the study of adsorption in HSE06+D4 (starting from r2SCAN+rVV10's structures) run on HgAl2S4 [P-42c], (102) surface, slab: large finished: adsorption energy E_ads of CO calculated using HSE06 with the D4 dispersion correction = -0.87 eV